DFT results

| compound | symmetry | case | theory | result |
|---|---|---|---|---|
| Si: the Si(001) surface with 3 Ge and 1 Si added, structure e175e2 | - | - | PBEsol | energy from the start -1.74 eV |
| α-LiMgP | - | - | r2SCAN+rVV10 | volume 17.8 Å³ per atom |
| InNi₂Th₂(1 1 0) | #127 | spin-restricted | r2SCAN+rVV10 | work function 3.83 eV |
| AuIn₂ (C₁) phase at In richness 0.2 | - | - | PBE (five facets) | share of the leading facets 40.2 % |